First-principles data

We ran r2SCAN+rVV10 on KMgF₃ (100) covered by IrO₂ (110) and found that its minimum distance across the interface d_min is 1.95 Å and its interface dipole potential is 1.88 eV.

When CaZnF₄ (001) covered by WO₃ (001) is calculated with r2SCAN+rVV10, the interfacial work of separation is 0.455 J m-2, the minimum distance across the interface d_min is 2.45 Å and the interface dipole potential is -0.668 eV.

We ran r²SCAN on Si (110) covered by PtSi, with interfacial In and found that its interfacial energy σ is 0.723 J m-2.

When Pt (100) covered by Ir₂P (100) is calculated with r2SCAN+rVV10, the interfacial work of separation is 5.61 J m-2, the minimum distance across the interface d_min is 2.75 Å and the ΔΦ (Ir₂P relative to Pt) is -0.687 eV.

When the MgMoO₄ (110)/AgGaSe₂ (110) interface is calculated with r2SCAN+rVV10 with HSE06 band edges, the valence band discontinuity ΔEv (positive if higher in MgMoO₄) is -2.85 eV and the conduction band discontinuity ΔEc (positive if higher in MgMoO₄) is 0.874 eV.

We ran r2SCAN+rVV10 with HSE06 band edges on the 2D heterostructure InOCl/PtSSe and found that its conduction band discontinuity ΔEc (positive if higher in InOCl) is -0.546 eV.

When CdS (0001) covered by Cd is calculated with r²SCAN, the interfacial energy σ is 0.285 J m-2.

We ran r2SCAN+rVV10 on I-42d CuAlS2(110) on Fm-3m HfO2(110) and found that its interfacial work of separation is 1.84 J m-2, its minimum distance across the interface d_min is 1.81 Å and its interface dipole potential is 3.00 eV.

When the CdTe (110)/Sr₄As₂O (001) interface, coincidence cell 2 is calculated with r2SCAN+rVV10 with HSE06 band edges, the valence band discontinuity ΔEv (positive if higher in CdTe) is -0.149 eV and the conduction band discontinuity ΔEc (positive if higher in CdTe) is -0.606 eV.

When a-ZrO₂ with a NiTa metal gate is calculated with r²SCAN (remark: a learned potential made the glass), the Φm,vac (separated metal slab) is 4.17 eV and the ideal work of separation with unrelaxed surfaces is 3.29 J m-2.

We ran r2SCAN+rVV10 with HSE06 band edges on Pnnm PtO2(100) on R3m BaTiO3(11-20) and found that its valence band discontinuity ΔEv (positive if higher in PtO₂) is 1.03 eV and its conduction band discontinuity ΔEc (positive if higher in PtO₂) is -0.526 eV.

When hexagonal Al3 Fe1 Tm2 in P6₃/mmc, #194 is calculated with r²SCAN, the enthalpy of formation is -0.46 eV per atom.

When the 2D heterostructure LaOBr/HfSe₃ is calculated with r2SCAN+rVV10, the interface binding energy is 12.6 meV Å⁻², the interlayer distance d is 3.53 Å and the interface dipole energy is -0.0265 eV.

We ran r2SCAN+rVV10 on HfB₂ (0001) covered by Nb₄O₅ (100), coincidence cell 2 and found that its interfacial work of separation is 4.47 J m-2, its minimum distance across the interface d_min is 2.18 Å and its ΔΦ (Nb₄O₅ relative to HfB₂) is -1.94 eV.

When t-ZrO₂ (100) covered by Na₂Te (110) is calculated with r2SCAN+rVV10, the interfacial work of separation is 1.03 J m-2, the minimum distance across the interface d_min is 2.39 Å and the interface dipole potential is 0.609 eV.

We ran r2SCAN+rVV10 on RuTe₂ (110) covered by hexagonal MoTe₂ (0001), coincidence cell 2 and found that its interfacial work of separation is 0.271 J m-2, its minimum distance across the interface d_min is 3.01 Å and its interface dipole potential is -0.364 eV.